Crystal, Functional, Remark, Result
Pm-3m LaB6(111) on Pm-3m ScPd3(111), r2SCAN+rVV10, -, work of separation 3.73 J/m²; shortest distance across 2.25 Å; contact potential -0.44 eV
rhombohedral KLaO2(10-14) with a tetragonal NbRu(101) overlayer, r2SCAN+rVV10, this method failed a lab check: work of separation, work of separation 1.31 J/m²
hexagonal TaB2(10-12)/cubic CaS(100), r2SCAN+rVV10 with HSE06 band edges, this method failed a lab check: a barrier's change between two metals on one substrate, electron barrier 0.61 eV; hole barrier 2.78 eV
In0.75Al0.25As0.8125P0.1875/InP heterostructure grown on InP(001), HSE06 + spin-orbit coupling, -, electron barrier from the first layer into the second 0.037 eV; hole barrier from the first layer into the second 0.290 eV; calculated first layer's gap 1.058 eV; calculated second layer's gap 1.384 eV
tetragonal ZnSnP2(110) with a cubic Ta(110) overlayer, r2SCAN+rVV10, this method failed a lab check: work of separation, work of separation 3.15 J/m²
Cu(111) on a bixbyite-type In2O3(110) substrate, r2SCAN+rVV10, this method failed a lab check: a work of adhesion's change between two substrates, work of separation 1.53 J/m²; work of adhesion (at most twice the metal's surface energy) 1.53 J/m²; contact angle 100 degrees
Cd2SeTe(001) contacted by HfRu, r2SCAN, -, interface energy 0.50 J/m²
orthorhombic GdGaO3(001) with a cubic PrMg(110) overlayer, r2SCAN+rVV10, -, shortest distance across 2.03 Å; interface dipole -0.26 eV
hexagonal MoSe2(0001) with a cubic TmN(100) overlayer, r2SCAN+rVV10, -, work of separation 0.58 J/m²; shortest distance across 3.14 Å; interface dipole -0.68 eV
interface between CaSiO3 and 4H-SiC, r2SCAN with hybrid band edges, a learned potential made the glass; this method failed a lab check: barrier for electrons, electron barrier 1.632 eV
CuAu(101) on a rock salt-type TaN(001) substrate, r2SCAN+rVV10, -, work of separation 2.24 J/m²; work of adhesion (at most twice the metal's surface energy) 2.24 J/m²; contact angle 54 degrees; spacing 2.57 Å
diamond(001) contacted by TiAl3, r2SCAN with HSE06 band edges, this method failed its lab check, electron barrier 3.64 eV; hole barrier 1.65 eV
interface between Si0.6La0.4O1.8 and 1L-WSe2, dielectric-dependent PBE0, a learned potential made the glass; this method failed its lab check, calculated insulator gap 7.354 eV
cubic FeRh(110)/rhombohedral CdCN2(01-12), r2SCAN+rVV10 with HSE06 band edges, this method failed a lab check: a barrier's change between two metals on one substrate, electron barrier 1.56 eV; hole barrier 2.04 eV
Pt(111) on a TiO2-terminated BaTiO3(001) substrate, r2SCAN+rVV10 with HSE06 band edges, -, electron barrier 0.62 eV
triclinic In4Sn3O12(001) with a cubic Ag(110) overlayer, r2SCAN+rVV10, this method failed a lab check: work of separation, work of separation 1.23 J/m²
HfTe2/1L-α-In2Se3 (octahedral In down), r2SCAN+rVV10, -, unrelaxed work of separation 0.284 J/m²; spacing 3.302 Å; work function of the contact 4.893 eV; change of vacuum level on adding the sheet -0.951 eV
IrGe on InP(001), r2SCAN with HSE06 band edges, this method failed a lab check: a barrier's change between two contacts on one III–V crystal; this method failed a lab check: a barrier's change between two nitrides or other such compounds on Si or Ge, electron barrier 0.43 eV; hole barrier 0.90 eV
InAs/InAs0.8125P0.1875 on InAs0.8125P0.1875(001), HSE06 + spin-orbit coupling, -, electron barrier from the first layer into the second 0.086 eV; hole barrier from the first layer into the second 0.093 eV; calculated first layer's gap 0.306 eV; calculated second layer's gap 0.484 eV
cubic BN(110)/trigonal SiO2(10-10) heterojunction, r2SCAN+rVV10 with HSE06 band edges, -, valence offset (film less substrate) 1.87 eV; conduction offset (film less substrate) -0.20 eV
W(110) on an YVO4(110) substrate, r2SCAN+rVV10 with HSE06 band edges, -, electron barrier 0.43 eV
tetragonal InGaAs2(100) [zincblende (110)]/cubic InAs(110) heterojunction, r2SCAN+rVV10, not checked against measurements, valence offset (film less substrate) 0.07 eV; conduction offset (film less substrate) 0.28 eV
W2B on GaAs(110), r2SCAN with HSE06 band edges, this method failed its lab check, electron barrier 0.45 eV; hole barrier 0.78 eV
cubic Si(110)/trigonal Rb2PtC2(10-10) heterojunction, r2SCAN+rVV10 with HSE06 band edges, -, valence offset (film less substrate) -0.53 eV; conduction offset (film less substrate) -0.90 eV
cubic ZnS(100)/monoclinic Bi2Ti4O11(100) heterojunction, r2SCAN+rVV10 with HSE06 band edges, -, valence offset (film less substrate) 1.46 eV; conduction offset (film less substrate) 1.31 eV
I41/amd YSi2(001) on Pmmn Cu3Sn(001), r2SCAN+rVV10, -, work of separation 1.88 J/m²; shortest distance across 2.27 Å; contact potential -0.10 eV
hexagonal YInO3(10-10) with a rhombohedral Ti8C5(01-12) overlayer, r2SCAN+rVV10, this method failed a lab check: work of separation, work of separation 2.49 J/m²
amorphous-SiO2/mostly crystalline HfO2 interface with an oxide layer of Li and Sn in a 50:50 ratio at a dose of 3.6×10¹⁴ cations per cm², r2SCAN with HSE06's opening, a learned potential made the glass; this method failed its lab check, calculated slab gap 4.181 eV
interface between Si0.6In0.4O1.8 and 4H-SiC, r2SCAN, a learned potential made the glass, insulator density 3.767 g/cm³; insulator's optical permittivity 2.722
β-Al0.75In0.5Ga0.75O3/β-(AlxGa1−x)2O3 (x = 0.125) heterostructure grown on β-Ga2O3(001), a dielectric-dependent hybrid + spin-orbit coupling, -, electron barrier from the first layer into the second 0.125 eV; calculated first layer's gap 4.990 eV; calculated second layer's gap 5.231 eV
NiSi2(111)/1L-ZrS2, r2SCAN+rVV10, -, unrelaxed work of separation 1.037 J/m²; spacing 2.333 Å; work function of the contact 4.519 eV; change of vacuum level on adding the sheet 0.781 eV
Ge(110) contacted by CoAl, r2SCAN with HSE06 band edges, this method failed its lab check, electron barrier 0.50 eV; hole barrier 0.15 eV